Simulation summary

When hcp copper (P = 6 GPa) is calculated with PBE (remark: without LO-TO splitting), the top zone-centre optical mode is 279 cm-1.
When monoclinic Mg3Al2N4 in C2/c is calculated with PBEsol (remark: without LO-TO splitting), the top zone-centre optical mode is 783 cm-1.
We ran SevenNet-l3i5 (machine-learned potential) on CoRu2Ni in Cm (remark: without LO-TO splitting) and found that its top zone-centre optical mode is 275 cm-1.
When rhombohedral ordered HgSe0.5Te0.5 in R3m is calculated with PBEsol+D3(BJ) (remark: without LO-TO splitting), the top zone-centre optical mode is 171 cm-1.
We ran MACE-MPA-0 (machine-learned potential) on rhombohedral GdTlSeTe in R3m (remark: without LO-TO splitting) and found that its top zone-centre optical mode is 135 cm-1.
When double perovskite K2AgSbCl6 (P = 1 GPa) is calculated with PBEsol (remark: without LO-TO splitting), the top zone-centre optical mode is 298 cm-1.
When an isolated sheet of GeSSe is calculated with LDA (remark: without LO-TO splitting), the top zone-centre optical mode is 366 cm-1.
We ran PBEsol on cubic YSe (yttrium monoselenide) in Fm-3m (same cell size and shape as YTe) (remark: without LO-TO splitting) and found that its top zone-centre optical mode is 134 cm-1.